With drift-diffusion with HSE06 capture coefficients and PBE+U band edges corrected to HSE06, we obtain for Cd in 700 nm of Ga15In21N36, doped to 1e17 cm⁻³ a η<sub>PV</sub> of 24.6 %.